Calculated properties

PET-MAD-S 1.6 (machine-learned potential) predicts that KPt2P2 (space group I4/mmm) has a single-crystal elastic constant C44 of 9.49 GPa, a ν_VRH of 0.317, a vL (polycrystal) of 2.738 km s⁻¹, a polycrystalline transverse sound velocity of 1.417 km s⁻¹ and a Debye temperature ΘD from the average sound velocity of 169.3 K.
PET-MAD-S 1.6 (machine-learned potential) gives ScGaO3 (space group R32) a single-crystal elastic constant C44 of 84.13 GPa, a ν_VRH of 0.308, a vL (polycrystal) of 7.995 km s⁻¹, a polycrystalline transverse sound velocity of 4.210 km s⁻¹ and a Debye temperature ΘD from the average sound velocity of 636.4 K.
PET-OMat-S (machine-learned potential) predicts that Ti2RhPtZn2 (space group P-6m2) has a single-crystal elastic constant C44 of 17.39 GPa, a ν_VRH of 0.390, a vL (polycrystal) of 4.528 km s⁻¹, a polycrystalline transverse sound velocity of 1.923 km s⁻¹ and a Debye temperature ΘD from the average sound velocity of 262.9 K.
PET-OMat-S (machine-learned potential) gives Lu2TiNbGe2 (space group P-4m2) a single-crystal elastic constant C44 of 54.86 GPa, a ν_VRH of 0.279, a vL (polycrystal) of 4.290 km s⁻¹, a polycrystalline transverse sound velocity of 2.374 km s⁻¹ and a Debye temperature ΘD from the average sound velocity of 289.0 K.
HSE06 predicts that FeRuRhGe (space group F-43m) has a single-crystal elastic constant C44 of 111.9 GPa, a maximum local spin moment of 3.616 Bohr magnetons, a ν_VRH of 0.343, a vL (polycrystal) of 5.821 km s⁻¹, a polycrystalline transverse sound velocity of 2.848 km s⁻¹ and a Debye temperature ΘD from the average sound velocity of 401.3 K.
PET-OMat-S (machine-learned potential) gives BeZn2CdTe4 (space group P-42m) a single-crystal elastic constant C44 of 28.52 GPa, a ν_VRH of 0.291, a vL (polycrystal) of 3.662 km s⁻¹, a polycrystalline transverse sound velocity of 1.989 km s⁻¹ and a Debye temperature ΘD from the average sound velocity of 214.4 K.
PET-OMat-S (machine-learned potential) predicts that CsLiZnSe2 (space group I-4m2) has a single-crystal elastic constant C44 of 12.31 GPa, a ν_VRH of 0.240, a vL (polycrystal) of 3.083 km s⁻¹, a polycrystalline transverse sound velocity of 1.803 km s⁻¹ and a Debye temperature ΘD from the average sound velocity of 198.9 K.
PET-MAD-S 1.6 (machine-learned potential) predicts that Cs2InScS4 (space group P-3m1) has a single-crystal elastic constant C44 of 22.36 GPa, a ν_VRH of 0.286, a vL (polycrystal) of 4.305 km s⁻¹, a polycrystalline transverse sound velocity of 2.356 km s⁻¹ and a Debye temperature ΘD from the average sound velocity of 262.6 K.